{"formula": "RhSi2TcYb", "sg": "I-4m2", "xc": "DFT (r2SCAN)", "field gradient Vzz (Si) [×10²¹ V/m²]": -2.86, "field gradient's asymmetry (Si)": 0.68}
{"formula": "C13H9FN4O4", "sg": "P-1", "xc": "r2SCAN+rVV10", "field gradient Vzz (F) [×10²¹ V/m²]": 27.1, "field gradient's asymmetry (F)": 0.19}
{"formula": "At3Ba6BiSb2", "sg": "C2/m", "xc": "r2SCAN+rVV10", "field gradient Vzz (Bi) [×10²¹ V/m²]": 11.2, "field gradient's asymmetry (Bi)": 0.09, "quadrupole coupling size (Bi) [MHz]": 114, "highest NQR line (Bi) [MHz]": 19.0, "field gradient Vzz (Sb) [×10²¹ V/m²]": 4.77, "field gradient's asymmetry (Sb)": 0.06}
{"formula": "Cu5(SeO3)4Cl2", "sg": "P21/c", "xc": "r2SCAN+U", "field gradient Vzz (Cl) [×10²¹ V/m²]": -10.9, "field gradient's asymmetry (Cl)": 0.26, "quadrupole coupling size (Cl) [MHz]": 21.6, "highest NQR line (Cl) [MHz]": 10.9}
{"formula": "Ga4Y3Zn4", "sg": "Immm", "xc": "DFT (r2SCAN)", "field gradient Vzz (Zn) [×10²¹ V/m²]": -2.45, "field gradient's asymmetry (Zn)": 0.25, "quadrupole coupling size (Zn) [MHz]": 7.24, "highest NQR line (Zn) [MHz]": 2.14}
{"formula": "As3Hf2Si", "sg": "P-4m2", "xc": "DFT (r2SCAN)", "field gradient Vzz (Hf) [×10²¹ V/m²]": -3.72, "field gradient's asymmetry (Hf)": 0.55, "quadrupole coupling size (Hf) [MHz]": 303, "highest NQR line (Hf) [MHz]": 62.9, "field gradient Vzz (Si) [×10²¹ V/m²]": -8.01, "field gradient's asymmetry (Si)": 0.00}
{"formula": "Ni9ScY2", "sg": "R-3m", "xc": "DFT (r2SCAN)", "field gradient Vzz (Y) [×10²¹ V/m²]": -0.18, "field gradient's asymmetry (Y)": 0.00, "field gradient Vzz (Sc) [×10²¹ V/m²]": 3.52, "field gradient's asymmetry (Sc)": 0.00, "quadrupole coupling size (Sc) [MHz]": 18.7, "highest NQR line (Sc) [MHz]": 4.02}
{"formula": "In2MnTi6", "sg": "P-62m", "xc": "DFT (r2SCAN)", "field gradient Vzz (Mn) [×10²¹ V/m²]": 7.15, "field gradient's asymmetry (Mn)": 0.01, "quadrupole coupling size (Mn) [MHz]": 57.0, "highest NQR line (Mn) [MHz]": 17.1, "field gradient Vzz (In) [×10²¹ V/m²]": 17.1, "field gradient's asymmetry (In)": 0.05}
{"formula": "Au3Ba2Sr2", "sg": "I213", "xc": "DFT (r2SCAN)", "field gradient Vzz (Ba) [×10²¹ V/m²]": -4.64, "field gradient's asymmetry (Ba)": 0.00, "quadrupole coupling size (Ba) [MHz]": 26.5, "highest NQR line (Ba) [MHz]": 13.2, "field gradient Vzz (Sr) [×10²¹ V/m²]": -0.76, "field gradient's asymmetry (Sr)": 0.00}
{"formula": "townendite (Na8O18Si6Zr)", "xc": "DFT (r2SCAN)", "field gradient Vzz (Zr) [×10²¹ V/m²]": -3.51, "field gradient's asymmetry (Zr)": 0.00, "quadrupole coupling size (Zr) [MHz]": 15.0, "highest NQR line (Zr) [MHz]": 4.49, "field gradient Vzz (Si) [×10²¹ V/m²]": -4.39, "field gradient's asymmetry (Si)": 0.59}
{"formula": "AlCa2Pt", "sg": "R3m", "xc": "r2SCAN+rVV10", "field gradient Vzz (Al) [×10²¹ V/m²]": 4.37, "field gradient's asymmetry (Al)": 0.00, "quadrupole coupling size (Al) [MHz]": 15.5, "highest NQR line (Al) [MHz]": 4.65}
{"formula": "Al4Au2SiY", "sg": "P4/nmm", "xc": "DFT (r2SCAN)", "field gradient Vzz (Si) [×10²¹ V/m²]": -0.93, "field gradient's asymmetry (Si)": 0.00}
{"formula": "Sr2Au3Al4Sn", "sg": "P-4m2", "xc": "DFT (r2SCAN)", "field gradient Vzz (Sr) [×10²¹ V/m²]": 3.13, "field gradient's asymmetry (Sr)": 0.53, "quadrupole coupling size (Sr) [MHz]": 23.1, "highest NQR line (Sr) [MHz]": 3.76, "field gradient Vzz (Sn) [×10²¹ V/m²]": -18.1, "field gradient's asymmetry (Sn)": 0.00}
{"formula": "AgCu3Sc2", "sg": "P4mm", "xc": "DFT (r2SCAN)", "field gradient Vzz (Ag) [×10²¹ V/m²]": -3.23, "field gradient's asymmetry (Ag)": 0.00}
{"formula": "C24H12B2N4S4", "sg": "P-1", "xc": "r2SCAN+rVV10", "field gradient Vzz (B) [×10²¹ V/m²]": 2.70, "field gradient's asymmetry (B)": 0.83, "quadrupole coupling size (B) [MHz]": 2.65, "highest NQR line (B) [MHz]": 1.47}
{"formula": "Ag3C6CdN6Rb", "sg": "P312", "xc": "DFT (r2SCAN)", "field gradient Vzz (Cd) [×10²¹ V/m²]": -1.81, "field gradient's asymmetry (Cd)": 0.00, "field gradient Vzz (C) [×10²¹ V/m²]": -6.18, "field gradient's asymmetry (C)": 0.04, "field gradient Vzz (N) [×10²¹ V/m²]": -6.84, "field gradient's asymmetry (N)": 0.03}
{"formula": "Ga6Ni6Zr", "sg": "Immm", "xc": "DFT (r2SCAN)", "field gradient Vzz (Zr) [×10²¹ V/m²]": -5.50, "field gradient's asymmetry (Zr)": 0.10, "quadrupole coupling size (Zr) [MHz]": 23.4, "highest NQR line (Zr) [MHz]": 7.01}
{"formula": "FeH2Li2O10P2V", "sg": "P-1", "xc": "r2SCAN+U", "field gradient Vzz (V) [×10²¹ V/m²]": 8.13, "field gradient's asymmetry (V)": 0.68, "quadrupole coupling size (V) [MHz]": 10.2, "highest NQR line (V) [MHz]": 2.08, "field gradient Vzz (H) [×10²¹ V/m²]": 3.56, "field gradient's asymmetry (H)": 0.06}
{"formula": "InMn8V3", "sg": "P3m1", "xc": "DFT (r2SCAN)", "field gradient Vzz (In) [×10²¹ V/m²]": -3.60, "field gradient's asymmetry (In)": 0.62, "quadrupole coupling size (In) [MHz]": 67.3, "highest NQR line (In) [MHz]": 10.9}
{"formula": "LaRhSi", "sg": "P21/c", "xc": "DFT (r2SCAN)", "field gradient Vzz (Si) [×10²¹ V/m²]": -4.40, "field gradient's asymmetry (Si)": 0.87}
{"formula": "CaCl4Cs2", "sg": "I4/mmm", "xc": "r2SCAN+rVV10", "field gradient Vzz (Cs) [×10²¹ V/m²]": -2.33, "field gradient's asymmetry (Cs)": 0.00, "quadrupole coupling size (Cs) [MHz]": 0.193, "highest NQR line (Cs) [MHz]": 0.041, "field gradient Vzz (Ca) [×10²¹ V/m²]": -0.38, "field gradient's asymmetry (Ca)": 0.00}
{"formula": "ClEuHfO3", "sg": "C2/m", "xc": "DFT (r2SCAN)", "field gradient Vzz (Hf) [×10²¹ V/m²]": -15.5, "field gradient's asymmetry (Hf)": 0.04, "quadrupole coupling size (Hf) [MHz]": 1266, "highest NQR line (Hf) [MHz]": 271, "field gradient Vzz (Cl) [×10²¹ V/m²]": 1.98, "field gradient's asymmetry (Cl)": 0.57}
{"formula": "BiGe5Te4", "sg": "I4/mmm", "xc": "r2SCAN+rVV10", "field gradient Vzz (Bi) [×10²¹ V/m²]": -35.5, "field gradient's asymmetry (Bi)": 0.00, "quadrupole coupling size (Bi) [MHz]": 362, "highest NQR line (Bi) [MHz]": 60.4}
{"formula": "CuScSeSrTe2", "sg": "Cmcm", "xc": "r2SCAN+rVV10", "field gradient Vzz (Te) [×10²¹ V/m²]": 8.42, "field gradient's asymmetry (Te)": 0.19, "field gradient Vzz (Se) [×10²¹ V/m²]": 6.19, "field gradient's asymmetry (Se)": 0.33}